DFT results

formula & theory & remark & shortest distance to an H atom at the most stable adsorption site [angstrom] & vertical adatom height in the most favourable adsorption site, referenced to the clean surface's outermost atom [angstrom] & Bader partial charge at the energetically preferred site [e] & size of the adatom's Hirshfeld spin moment at its lowest-energy binding site [μB] \\
\hline
single Zn adatom on H-terminated Si(111) (one H per surface Si atom) & r2SCAN+rVV10 & - & 3.01 & 2.03 & 0.03 & 0.00 \\
single Rh adatom on diamond(111), with one H on each top C atom & r2SCAN+rVV10 & it has partly or wholly broken a bond of the surface & 1.55 & 0.85 & 0.23 & 0.90 \\